With PBEsol on r2SCAN+rVV10 geometries, we obtain for a freestanding (001)-oriented Hf0.5Zr0.5O2 thin film 6 cation layers thick, cut from the ferroelectric orthorhombic Pca2_1 phase (polar c axis, alternating Hf and Zr planes, 1×2 supercell, 3 OH⁻ adsorbed on the positive surface and 3 H⁺ on the negative surface per 53 Å² cell) (remark: not checked against measurements; sensitive to the arrangement of H) a vacuum level difference between the polar faces (positive minus negative) of 0.62 eV.